DFT results

1. GeSiTe3 (No. 1): r2SCAN+rVV10 formation energy from the elements -0.07 eV/atom